Computed values

At the DFT (r2SCAN) level, monoclinic K2CoMnS4 (space group P2/m) shows a volume of 19.8 Å³/atom. At the DFT (r2SCAN) level, hexagonal LaCu4Zn (space group P-6m2) shows a bulk modulus of 102 GPa. According to r²SCAN with spin-orbit coupling in second variation, Mn(NH3)2I2 (space group Pbam) has an orbital moment of the most magnetic atom in r2SCAN of 0.011 μB. At the DFT (r2SCAN) level, orthorhombic YWC2 (space group Pnma) shows a volume of 13.0 Å³/atom. At the hybrid DFT (HSE06) level, orthorhombic Na2SrCdSb2 (space group Pmc21) shows a calculated least direct gap of 0.77 eV. At the hybrid DFT (HSE06) level, monoclinic Li3FeNbO5 (space group Cm) shows a calculated band gap of 2.26 eV. At the DFT-PBE level, hexagonal TbAuCd (space group P-62m) shows a formation energy of -0.68 eV/atom. According to DFT (r2SCAN), Fe2WO6 (space group Pbcn) has a formation energy of -1.94 eV/atom. At the HSEsol level, hexagonal cesium platinide (Cs2Pt) (space group P63/mmc) shows a calculated least direct gap of 2.57 eV and a density of 7.09 g/cm³. According to DFT (r2SCAN), hexagonal ErAuIn (space group P-62m) (remark: 4f moments left out) has a magnetic moment of 0.00 μB/atom. At the DFT-PBE level, rhombohedral Cs2Tl3Bi3 (space group R3m) shows a density of 7.27 g/cm³, an energy above competing phases of 59 meV/atom, a cohesive energy of 2.04 eV/atom and a states at Fermi level of 0.42 per eV per atom. At the a learned potential, which relaxed it where DFT didn't level, monoclinic Mn7S2Cl10 (space group C2/m) shows a volume, as a learned potential alone relaxes it of 22.11 Å³ per atom, a formation energy, as a learned potential alone relaxes it of -1.534 eV per atom and an energy above rivals, as a learned potential alone relaxes it of 48 meV per atom.